First-principles data

Calculations on Y2PdZnO6 (R-3) with PBEsol yield a hole conductivity effective mass (directional harmonic mean) of 1.620 mₑ.
Experiment gives unstrained KFeSe2 (C2/c) an ordered moment of 3 μB (for Fe, moment perpendicular to chain). Calculations on KFeSe$_2$ (C2/c, no. 15) (+1.5% biaxial strain in the (001) plane, other dimensions held) with PBEsol yield a hole conductivity effective mass (directional harmonic mean) of 0.964 mₑ, a largest single-site spin moment (m$_{max}$) of 2.726 μB, a strain energy E$_s$ of 1.373 meV atom⁻¹ and a mean in-plane normal stress in the tension-positive convention of 0.616 GPa.
With PBEsol, we obtain for SrAg$_2$S$_2$ (C2/c, no. 15) (remark: doubtful: it relaxed to a cell whose proportions differ from the given one's by over 8%) a hole conductivity effective mass (directional harmonic mean) of 0.647 mₑ.
With PBEsol, we obtain for In$_4$AlP$_4$As (I$\bar{4}$m2, no. 119) a hole conductivity effective mass (directional harmonic mean) of 0.144 mₑ.
With PBEsol, we obtain for H8NC3Cl (P21/c) (+1.2% uniaxial strain along [010]) a hole conductivity effective mass (directional harmonic mean) of 2.879 mₑ, a strain energy E$_s$ of 0.049 meV atom⁻¹ and a σ (uniaxial, tension positive) of 0.131 GPa.
With MS-B86bl, we obtain for CaCdPH (R-3m) a hole conductivity effective mass (directional harmonic mean) of 0.282 mₑ.
Calculations on krypton (Fm$\bar{3}$m, no. 225) (at 8 GPa) with r²SCAN+D3(BJ) (remark: doubtful) yield a hole conductivity effective mass (directional harmonic mean) of 0.960 mₑ.
With r²SCAN+D3(BJ)-ATM, we obtain for C$_5$H$_5$BO$_4$ (P2$_1$/c, no. 14) (-2.4% biaxial strain in the (001) plane) a hole conductivity effective mass (directional harmonic mean) of 2.226 mₑ, a strain energy E$_s$ of 1.251 meV atom⁻¹ and a mean in-plane normal stress in the tension-positive convention of -0.956 GPa.
Calculations on ethanedinitrile (Pbca, no. 61) (at 1 GPa) with LDA yield a hole conductivity effective mass (directional harmonic mean) of 3.040 mₑ.
Calculations on Rb$_2$LiAlH$_6$ (Fm$\bar{3}$m, no. 225) with PBEsol yield a hole conductivity effective mass (directional harmonic mean) of 0.601 mₑ, a Hill shear modulus of 21.53 GPa, an E$_{Hill}$ of 52.29 GPa, a Poisson's ratio (Voigt–Reuss–Hill average) of 0.214 and a longitudinal sound velocity v$_l$ (polycrystalline) of 4.629 km s⁻¹.
With HSE06, we obtain for CsKH$_2$Cl$_4$ (I422, no. 97) (remark: doubtful) a hole conductivity effective mass (directional harmonic mean) of 1.603 mₑ.
Calculations on Ga4Al2P3As3 (Pm) with PBEsol+D3(BJ) yield a hole conductivity effective mass (directional harmonic mean) of 0.188 mₑ.
With mBEEF, we obtain for SrHOBr (P6$_3$mc, no. 186) a hole conductivity effective mass (directional harmonic mean) of 1.530 mₑ.
Calculations on SrPbHf$_2$O$_6$ (P4/mmm, no. 123) with MS2 (remark: doubtful) yield a hole conductivity effective mass (directional harmonic mean) of 1.501 mₑ.
With HSE06+D3(BJ), we obtain for C$_{10}$H$_8$Br$_2$Cl$_2$N$_2$Pt (P$\bar{1}$, no. 2) (remark: doubtful) a hole conductivity effective mass (directional harmonic mean) of 3.394 mₑ.
With r2SCAN, we obtain for Cd$_5$Hg$_2$Se$_7$ (R3m, no. 160) a hole conductivity effective mass (directional harmonic mean) of 0.117 mₑ.
Calculations on BeK$_2$SiTeSe$_3$ (P1, no. 1) with r2SCAN yield a hole conductivity effective mass (directional harmonic mean) of 0.656 mₑ.
With PBEsol+D3, we obtain for Zn$_2$SSe (R3m, no. 160) (at 1.5 GPa) a hole conductivity effective mass (directional harmonic mean) of 0.297 mₑ.
With PBEsol, we obtain for Ag$_3$NO$_3$Se (R3c, no. 161) (+1% uniaxial strain along [1-100]) (remark: doubtful) a hole conductivity effective mass (directional harmonic mean) of 1.366 mₑ.
With rVV10, we obtain for C$_4$H$_6$Cl$_{10}$Si$_4$ (P$\bar{1}$, no. 2) a hole conductivity effective mass (directional harmonic mean) of 1.803 mₑ.
With HSE06, we obtain for Na$_2$MgSnSSe$_3$ (Cm, no. 8) (remark: doubtful) a hole conductivity effective mass (directional harmonic mean) of 1.105 mₑ.
With r2SCAN, we obtain for InAl$_2$P$_2$As (P3m1, no. 156) (on the lattice of GaAl2P2As) a hole conductivity effective mass (directional harmonic mean) of 0.323 mₑ.
Calculations on TeAsI (P3m1, no. 156) with vdW-DF yield a hole conductivity effective mass (directional harmonic mean) of 0.674 mₑ.
With PBEsol, we obtain for hemusite (Cu$_6$SnMoS$_8$) (at 6 GPa) a hole conductivity effective mass (directional harmonic mean) of 0.388 mₑ.
Calculations on Pb$_5$HgS$_6$ (C2/m, no. 12) (-0.8% biaxial strain in the (001) plane) with HSE06 (remark: doubtful) yield a hole conductivity effective mass (directional harmonic mean) of 0.243 mₑ.
Calculations on RbAgHgSe$_2$ (I$\bar{4}$m2, no. 119) with r2SCAN (remark: doubtful) yield a hole conductivity effective mass (directional harmonic mean) of 1.493 mₑ.
With PBEsol, we obtain for RbAlP (C2/m) a hole conductivity effective mass (directional harmonic mean) of 0.469 mₑ, a Hill shear modulus of 20.63 GPa, an E$_{Hill}$ of 50.56 GPa, a Poisson's ratio (Voigt–Reuss–Hill average) of 0.226 and a longitudinal sound velocity v$_l$ (polycrystalline) of 4.299 km s⁻¹.
With SCAN+rVV10, we obtain for LiNbSe3 (R-3) a hole conductivity effective mass (directional harmonic mean) of 0.613 mₑ.
Measurements on SiC (6H, P63mc) find a hole mass of 1 m_e (single overall value). With r2SCAN, we obtain for 8H-carborundum (P6$_3$mc, no. 186) a hole conductivity effective mass (directional harmonic mean) of 0.603 mₑ.
Calculations on Sn$_3$Si$_3$N$_8$ (C2, no. 5) (+1.5% uniaxial strain along [001]) with r2SCAN (remark: doubtful) yield a hole conductivity effective mass (directional harmonic mean) of 1.542 mₑ.
With PBEsol, we obtain for Zr$_6$MoWN$_{12}$ (Cm, no. 8) (remark: doubtful) a hole conductivity effective mass (directional harmonic mean) of 1.698 mₑ.
Calculations on HfSnPt$_2$Se$_8$ (P2/m, no. 10) with LDA (remark: doubtful: the gap is so narrow that the bands may be inverted) yield a hole conductivity effective mass (directional harmonic mean) of 0.425 mₑ.